Within optB86b-vdW on r2SCAN geometries, vacancy-mediated Bi diffusion in MoN [Pnma] (substituting for Mo, with an Mo vacancy partner, cell setting b < c < a) (remark: not checked against measurements; the perfect host can distort, which makes this less sure; a structure wasn't relaxed in its final electronic state) is found to have a solute-vacancy binding energy (positive if they attract) of 1.23 eV.

Substitutional N on the O site adjacent to substitutional Si on the Al site in corundum (Al2O3) (charge -1, spin 1/2, about C1 symmetry, nucleus: Al with 5 O at 1.87 to 2.01 Å and 1 N at 1.92 Å, 3.25 Å from the atom with the most spin) was studied in HSE06 hybrid DFT (remark: this charge is never the stable one; the isotropic part lacks core polarization), where its principal ²⁷Al hyperfine value (smallest in size) equals 18.7 MHz, its principal ²⁷Al hyperfine value (middle in size) equals 18.9 MHz and its principal ²⁷Al hyperfine value (largest in size) equals 21.8 MHz.

the Ta(C2H5)(CH3)3Cl + Zn(C2H5)2 → Ta(C2H5)2(CH3)3 + Zn(C2H5)Cl ligand-exchange transition state in the gas phase (reaction path with spin multiplicity 1) was studied in ωB97X-D3(BJ), where its Zn-Cl distance (forming bond) equals 2.18 Å and its Zn-Cl Mayer bond order (forming bond) equals 0.87.

Within RPBE, Ta substituting for Ir at the Σ3 (112)[1-10] symmetric tilt grain boundary in IrAl with the CsCl structure (1 solute atom per 0.88 nm²) (remark: not checked against measurements) is found to have a Rice-Wang change in the work of separation per solute atom (negative if embrittling) (solute at its most stable site on either fracture surface) of -0.41 eV.

Within r2SCAN meta-GGA, substitutional Zr on the Y site adjacent to an O vacancy defect in cubic Y2O3 [Ia-3] (lowest-energy structure taken separately for each charge) (remark: the supercell may bias an open shell's anisotropy; not checked against measurements) is found to have a lowest principal value of the elastic dipole (positive if it expands the crystal) (charge 0) of -4.7 eV, a middle principal value of the elastic dipole (positive if it expands the crystal) (charge 0) of -2.5 eV and a highest principal value of the elastic dipole (positive if it expands the crystal) (charge 0) of -1.1 eV.

A surface Zn atom (bonded to 2 O and F, and to F of the adsorbate; 2.6 Å below the adsorbate-free surface's top heavy atom) beside reacted MoF6 (split into F5MoO (with O from the slab, on Zn) and F (on Zn)) on fluorinated wurtzite ZnO(10-10) (F coverage 11.9 nm⁻²) (coverage 0.75 × 10¹⁴ cm⁻²) was studied in HSE06 ΔSCF on r2SCAN+rVV10 geometries (remark: its lab check passed, but had no case like this; the surface is metastable, as it has a lower form; its calibration, in a metal, may not carry over; other products may be lower), where its core-level Zn 2p3/2 binding energy (from the vacuum level of the adsorbate-free surface, calibrated to one measured line) equals 1028.79 eV.

An In atom (with a share of the trapped electrons; neighbours O at 2.17, 2.20, 2.23 and 2.44 Å; nearest metal In at 2.83 Å; 1.68 Å from the defect) at an O vacancy (charge 0; the missing O was bonded to 2 In and 1 Ga; nearest metals In at 1.7 Å, In at 1.9 Å, Ga at 2.0 Å, In at 3.6 Å and In at 3.8 Å) in a-InGaO (In:Ga = 2:1) was studied in LAK ΔSCF on r2SCAN geometries (remark: not checked against measurements; a learned potential made the glass), where its core-level In 3d binding-energy shift (relative to its element's mean in the defect-free film) equals -0.36 eV.

W on Hf's site next to interstitial H in monoclinic HfO2 [P21/c] (charge +1, spin 1, about C1 symmetry) was studied in HSE06 hybrid DFT, where its net spin on all the H atoms equals 0.02 electrons, its net spin on all the Hf atoms equals 0.05 electrons, its net spin on all the O atoms equals 0.41 electrons and its net spin on all the W atoms equals 1.53 electrons.